DFT results

NbBeSi (P4/nmm) / r²SCAN / magnetic moment per atom 0.00 Bohr magnetons per atom
NiHfS2 (P3m1) / r²SCAN+rVV10 / magnetic moment per atom 0.00 Bohr magnetons per atom
Nb2BTe2 (P-3m1) / optB88-vdW / magnetic moment per atom 0.00 Bohr magnetons per atom
TlH2SCl (Pmma) / r²SCAN+rVV10 / magnetic moment per atom 0.00 Bohr magnetons per atom
Rb3Ba3SbAs2 (P-62m) / r²SCAN+rVV10 / magnetic moment per atom 0.00 Bohr magnetons per atom
La(CN2)F (P63/mmc) / r²SCAN / magnetic moment per atom 0.00 Bohr magnetons per atom
Sc2HfSe4 (P21/m) / r²SCAN+rVV10 / magnetic moment per atom 0.00 Bohr magnetons per atom
Sc2O2ICl (P4mm) / r²SCAN+D4 / magnetic moment per atom 0.00 Bohr magnetons per atom
Cs3Nb2Br9 (P63/mmc) / r²SCAN+rVV10 / magnetic moment per atom 0.00 Bohr magnetons per atom
Li4BaCu3 (P-62m) / r²SCAN / magnetic moment per atom 0.00 Bohr magnetons per atom
Cs2ClF3 (I4mm) / r²SCAN / magnetic moment per atom 0.00 Bohr magnetons per atom
YBiXe2F6 (Fm-3m) / r²SCAN / magnetic moment per atom 0.00 Bohr magnetons per atom
dihafnium selenide (Hf2Se) (P63/mmc) / r²SCAN+D4 / magnetic moment per atom 0.00 Bohr magnetons per atom
Mg2Ir3Al (P63/mmc) / r²SCAN / magnetic moment per atom 0.00 Bohr magnetons per atom
K2Sr2Sb4I3 (I4/mmm) / optB86b-vdW / magnetic moment per atom 0.00 Bohr magnetons per atom
Y6TeO12 (R-3) / r²SCAN / magnetic moment per atom 0.00 Bohr magnetons per atom
CaSbO2I (I4mm) / r²SCAN / magnetic moment per atom 0.00 Bohr magnetons per atom
BaLaTl2 (Fm-3m) / PBE / magnetic moment per atom 0.00 Bohr magnetons per atom
CaZrPt (F-43m) / r²SCAN (remark: the magnetic order is undecided) / magnetic moment per atom 0.00 Bohr magnetons per atom
Rb2CdBr4 (I4/mmm) / r²SCAN+rVV10 / magnetic moment per atom 0.00 Bohr magnetons per atom
iridium diphosphide (IrP2) (P21/c) / r²SCAN / magnetic moment per atom 0.00 Bohr magnetons per atom
Li7Hg (Pm-3) / PBEsol / magnetic moment per atom 0.00 Bohr magnetons per atom
TlBiZr2Cl4 (P-6m2) / r²SCAN+rVV10 / magnetic moment per atom 0.00 Bohr magnetons per atom
CsCaAuHg3 (P21/m) / r²SCAN / magnetic moment per atom 0.00 Bohr magnetons per atom
NaSn2Br5 (P21/m) / r²SCAN+rVV10 / magnetic moment per atom 0.00 Bohr magnetons per atom
PtI4 (Cmmm) / rev-vdW-DF2 / magnetic moment per atom 0.00 Bohr magnetons per atom
hexagonal elpasolite Cs2NaGaF6 / r²SCAN+rVV10 / magnetic moment per atom 0.00 Bohr magnetons per atom
RbKTeSe2 (Cm) / HSE06 / magnetic moment per atom 0.00 Bohr magnetons per atom
ThIrP (P-6m2) / r²SCAN / magnetic moment per atom 0.00 Bohr magnetons per atom
RbSrAs (P-6m2) / r²SCAN+rVV10 / magnetic moment per atom 0.00 Bohr magnetons per atom
α-cristobalite SiO2 (P41212) / r²SCAN+rVV10 / magnetic moment per atom 0.00 Bohr magnetons per atom
HfSeS (F-43m) / r²SCAN+rVV10 / magnetic moment per atom 0.00 Bohr magnetons per atom